Compound  Space group  Method  Remark  ΔHf [eV/atom]
Mg₃Pd₃Ga₂  No. 63  PET-OMAD-S (machine-learned potential)  -  -0.58
Mg₂RhIn  No. 63  rSCAN  doubtful: it includes the strain energy of another functional's geometry  -0.39
CaFeGe2O6  C2/c  DFT (PBEsol)  -  -1.89
GaAl₂N₂P  No. 156  r2SCAN meta-GGA  -  -0.80
TiNb2SiGe5  C2  r2SCAN meta-GGA  -  -0.38
NiAg₈  No. 139  r2SCAN meta-GGA  -  0.10
Mg6Si3Ge  Amm2  r2SCAN meta-GGA  -  -0.08
La₅NiTe₂  No. 55  OFR2  doubtful: it includes the strain energy of another functional's geometry  -0.94